Calculated properties

Formula  Space group  System  Functional  Remark  Result  experimental value
CoPt3  Pm-3m  -  DFT-LDA  -  N(E) within ~0.4 eV of E_F 1.389 states/eV per atom; spin polarization around the Fermi energy -41.62 %; maximum local spin moment 1.746 Bohr magnetons  ordered moment = 1.64 μB (L1_2 ordered, for Co, bulk, chemically ordered, polarized neutron scattering)
Hf₅Si₄  P3̄1m  -  TPSS  -  N(E) within ~0.4 eV of E_F 0.448 states/eV per atom  -
HfTaS₂Se₂  Cm  substitutional arsenic on the selenium site (As_Se) (next to 3 Ta), 1 out of 12  rVV10  -  N(E) within ~0.4 eV of E_F 0.342 states/eV per atom  -
MgWRh₂  P4/mmm  substitutional zirconium on the tungsten site (Zr_W), 1 out of 8  HSE06 hybrid DFT  -  N(E) within ~0.4 eV of E_F 0.409 states/eV per atom  -
epsilon-Fe2N  P-31m  C substituting for N (site 1 of 2), 1 in 9  r2SCAN meta-GGA  -  N(E) within ~0.4 eV of E_F 0.601 states/eV per atom; spin polarization around the Fermi energy -7.58 %; total spin moment m_s of the cell 53.89 Bohr magnetons; maximum local spin moment 3.083 Bohr magnetons  -
BaMgPdZn  R3m  substitutional indium on the magnesium site (In_Mg), 1 out of 8  HSE06 hybrid DFT  -  N(E) within ~0.4 eV of E_F 0.469 states/eV per atom  -
Zr2Pt3Se10  P-3m1  neutral Pt vacancy (site 2 of 2), 45-atom cell  HSE06+D3(BJ)  -  N(E) within ~0.4 eV of E_F 0.105 states/eV per atom  -
TaMo₃Se₆Te₂  P3m1  -  r2SCAN meta-GGA  -  N(E) within ~0.4 eV of E_F 0.203 states/eV per atom; spin polarization around the Fermi energy -3.91 %; maximum local spin moment 0.376 Bohr magnetons  -
2H-tantalum diselenide  -  substitutional copper on the tantalum site (Cu_Ta), 1 out of 8  rVV10  -  N(E) within ~0.4 eV of E_F 0.554 states/eV per atom  -
Ca₂Rh₂As  P1̄  -  r2SCAN meta-GGA  -  N(E) within ~0.4 eV of E_F 0.324 states/eV per atom  -
Ba₂TiRuO₆  P4/mmm  -  GGA-PBEsol  -  N(E) within ~0.4 eV of E_F 0.358 states/eV per atom  -
CoNi₂Pd₄Sb  P4/mmm  -  GGA-PBEsol  -  N(E) within ~0.4 eV of E_F 1.131 states/eV per atom; spin polarization around the Fermi energy -55.32 %; maximum local spin moment 2.010 Bohr magnetons; alloy formation enthalpy from the P4/mmm parent compounds CoNi₆Sb and CoPd₆Sb 18.17 meV per atom  -
RhSn₂  I4/mcm  -  mBEEF  -  N(E) within ~0.4 eV of E_F 0.382 states/eV per atom  -
Si₂CGe  Pm  neutral silicon vacancy (V_Si) (site 8 of 8), 32 atoms per supercell  HSE12s  -  N(E) within ~0.4 eV of E_F 0.122 states/eV per atom  -
Hf₄CrN₃  P6₃/mmc  substitutional titanium on the hafnium site (Ti_Hf) (3-fold site), 12.5% Ti-doped  TASK  doubtful  N(E) within ~0.4 eV of E_F 0.344 states/eV per atom; spin polarization around the Fermi energy 24.22 %; total spin moment m_s of the cell 6.126 Bohr magnetons; maximum local spin moment 3.553 Bohr magnetons  -
Zr₁₀Ga₃Bi₃  P6̄2m  neutral bismuth-on-zirconium antisite (Bi_Zr) (next to 3 Bi, 2 Ga and 10 Zr), 32 atoms per supercell  r2SCAN+D3(BJ)-ATM+SOC  -  N(E) within ~0.4 eV of E_F 0.638 states/eV per atom  -
tungsten diarsenide  C2/m  substitutional lithium on the tungsten site (Li_W), 1 out of 12  r2SCAN meta-GGA  -  N(E) within ~0.4 eV of E_F 0.348 states/eV per atom  -
ScHfIr₂  Cmmm  -  M11-L  -  N(E) within ~0.4 eV of E_F 0.415 states/eV per atom  -
Co₂HfSi₂  I4/mmm  substitutional antimony on the silicon site (Sb_Si), 1 out of 10  rVV10  -  N(E) within ~0.4 eV of E_F 0.599 states/eV per atom  -
Ta3W3Mo  R3m  Re substituting for Mo, 1 in 4  HSEsol  -  N(E) within ~0.4 eV of E_F 0.475 states/eV per atom  -
Ti₆Nb₃Fe₂Co  Cmmm  -  GGA-PBEsol  -  N(E) within ~0.4 eV of E_F 0.940 states/eV per atom; spin polarization around the Fermi energy 3.46 %; Hill-averaged shear modulus G_H 48.02 GPa; modulus of elasticity (Hill average) 131.2 GPa; highest Γ-point phonon frequency of the simulation cell 282.8 cm^-1; maximum local spin moment 0.420 Bohr magnetons  -
Sr₂NiCuP₂  P6̄m2  -  BEEF-vdW  -  N(E) within ~0.4 eV of E_F 0.425 states/eV per atom  -
palladium phosphide sulfide  P2₁3  neutral sulfur vacancy (V_S), 24 atoms per supercell  r2SCAN meta-GGA  -  N(E) within ~0.4 eV of E_F 0.430 states/eV per atom  -
KLi₆IrO₆  R3̄m  -  rev-vdW-DF2  -  N(E) within ~0.4 eV of E_F 0.315 states/eV per atom; spin polarization around the Fermi energy -69.83 %; maximum local spin moment 1.154 Bohr magnetons  -